Simulation summary

rev-vdW-DF2//r2SCAN+rVV10 predicts that the reaction O-H* + HfCp(OMe)3 → O-Hf(C5H5)(OMe)2* + MeOH (HfCp(OMe)3 = (cyclopentadienyl)trimethoxohafnium) on OH-terminated amorphous Al₂O₃ (7.2 OH nm⁻²) (1.11 nm² cell) (remark: r2SCAN+rVV10 missed its lab check on barriers; a lower path may exist; one patch of a glass that a learned potential made; the slab has a lower form) has an Ea from the adsorbed state of 0.17 eV and an apparent activation energy relative to the separated reactants of -1.47 eV.
RPBE on r2SCAN geometries predicts that glide on (112) with slip vector 1/2[111̄] in ruthenium monosilicide (Pm3̄m, no. 221) (remark: not checked against measurements; the energy rises all the way to the end) has a γus (normal relaxation only) of 1666 mJ/m².
DD-RSH-CAM gives an interstitial sodium atom in indium nitride (remark: a lower state may be missing; this method missed its lab check) a maximum stable charge state of 1 e and a lowest stable charge state q of 0.00 e.
PBEsol on HSE06 geometries predicts that a zinc dopant on a gallium site in beta-gallium oxide (charge 0, spin 1/2, on the Ga site with 4 O at a mean 1.84 Å, about Cs symmetry, nucleus: Ga with 6 O at 1.88 to 2.10 Å, 4.35 Å from the atom with the most spin, mean of 2 alike) (remark: the sign means little, as η is near 1) has a CQ(⁶⁹Ga) of 15.4 MHz.
DFT-r2SCAN predicts that an O atom (bonded to 1 In and 2 Ga; 2.62 Å from the defect) at an O vacancy holding two H (charge 0; as two H on metals; the missing O was bonded to 1 Ga and 3 Zn; nearest metals Ga at 1.8 Å, Zn at 2.0 Å, Zn at 2.2 Å, Zn at 2.2 Å and Ga at 3.0 Å) in a-In–Ga–Zn–O with cation ratio In:Ga:Zn = 1:3:2 (remark: such values missed their lab check; a learned potential made the glass; the sign means little, as η is near 1) has a ¹⁷O quadrupole coupling constant (C_Q) of -4.77 MHz and an asymmetry ηQ of the quadrupole coupling tensor of 0.91.
LAK on r2SCAN geometries gives InGaZnO₄ (R3m) doped with titanium to 7.7×10²⁰ atoms/cm³ (6.25% of the zinc sites) (crystal with Ga and Zn in separate layers, periodic array of neutral dopants, at the undoped r2SCAN lattice, no spin-orbit coupling) (remark: not checked against measurements) a root-mean-square matrix element for electron scattering by dopants, multiplied by the cell volume, at wavevector transfer 0.60 Å⁻¹ and 1.09 eV from the band edge of 14 eV Å³.
r2SCAN molecular dynamics predicts that a primary C recoil in silicon carbide (P6₃mc, no. 186) (4H polytype, on one of the polytype's inequivalent sites, bonded to 4 Si, 192-atom cell at 0 K, kicked along [0.59 -1 0.41 -0.04], 34° from pointing at a bonded neighbour, on a line that passes 0.4 Å from the C atom 3.0 Å ahead, one trajectory after a recoil of 29.7 eV) has a PKA displacement at t = 272.57 fs of 4.18 Å.
harmonic transition-state theory on rev-vdW-DF2 predicts that the H-transfer step from adsorbed CHCCHCHCC to the Mo(110) surface, CHCCHCHCC* → CCCHCHCC* + H* (remark: this method missed its lab check on barriers) has a log₁₀ of the forward rate constant kf (s⁻¹) at 200 °C of 3.0, a log₁₀ of the forward rate constant kf (s⁻¹) at 300 °C of 4.8, a log₁₀ of the forward rate constant kf (s⁻¹) at 400 °C of 6.1 and a lg(k_rev/s⁻¹) at 300 °C, site-normalised, unit coverages of 4.4.
r2SCAN-D4//ωB97X-D3(BJ) predicts that gaseous Al(CF3) (name: (trifluoromethyl)aluminium) (remark: this method's mean absolute error is over its lab check's limit) has a vertical ionization potential of 8.68 eV.
B3LYP-D4/C-PCM predicts that the second intermediate in the aqueous cleavage of the Si-N bond of Si(OH)3-N(SiH3)2 (a cluster model of silicon nitride) by HO2⁻ (keeping its O-O bond) (3 further explicit waters, etchant at 1 mol/L, associative path; at this point: adduct) has a length of the Si–N bond to the leaving group of 2.025 Å.
ωB97M-V/SMD//B3LYP-D4 gives the first transition state in the aqueous cleavage of the Si-Si bond of SiF-Si across the dimer of a nine-atom cage cut from Si(100) and capped with H (a cluster model of silicon) by F⁻ (3 further explicit waters, etchant at 1 mol/L, associative path; at this point: Si-F forms) a Si–Si(leaving group) Wiberg bond index of 0.93, a net atomic charge of the silicon centre from intrinsic atomic orbitals of 0.72 e, a charge of the departing Si atom in the intrinsic atomic orbital basis of 0.01 e and a Wiberg bond index of the forming Si–F bond of 0.20.
r2SCAN+rVV10 gives the reaction Hf* + 4 Cl* + CH3CN(g) → Hf vacancy + HfCl4(CH3CN)(g) at a top Hf atom (originally bonded to 4 O and 3 Cl) on chlorinated monoclinic HfO₂(1̄11) surface at a Cl coverage of 9.2 nm⁻² (1.31 nm² cell) (remark: not checked against measurements; includes the strain of a crowded layer; may include a rearrangement of the surface) a net reaction energy per atom removed of 0.75 eV.
ωB97M-V without VV10//ωB97X-D3(BJ) predicts that gaseous InCl2(NEt2) (name: dichloro(diethylamido)indium) has a dipole moment of 3.61 D.
B2GP-PLYP-D3(BJ)//ωB97X-D3(BJ) predicts that the gas-phase dissociative ionization e⁻ + RuMe4 → RuMe3 + CH3⁺ + 2 e⁻ (remark: not checked against measurements) has an Eth (thermochemical, 0 K) of 12.48 eV.
ωB97M-V/SMD//B3LYP-D4 with no outer waters predicts that the uncharged aqueous species [Zr(NH₂O)(OH)₃(H₂O)₂] (distorted pentagonal bipyramidal, singlet, ligand bound by 1 O on N and 1 amine N; ligand, in any protonation state: hydroxylamine) has a Wiberg bond order from Zr to the ligand's O on N of 0.65, a WBI of the Zr–N bond to the ligand's amino group of 0.40, a lowest Zr–OH Wiberg bond index of 0.71, a highest WBI among the Zr–OH bonds of 0.78, a lowest Zr–OH2 Wiberg bond index of 0.21 and a WBI_max(Zr–OH₂) of 0.24.
DFT-r2SCAN predicts that a Zn atom (bonded to 4 O; 2.63 Å from the defect) at interstitial H (charge -1; as H on metal; nearest metals Zn at 1.7 Å, Zn at 1.7 Å, Zn at 2.6 Å, In at 3.0 Å and Zn at 3.1 Å) in amorphous In-Zn oxide (In:Zn = 1:3) (remark: such values missed their lab check; a learned potential made the glass; usually not the lowest form at this charge; includes a lasting rearrangement of the glass) has a C_Q (e²qQ/h) of ⁶⁷Zn of 16.2 MHz and an asymmetry ηQ of the quadrupole coupling tensor of 0.71.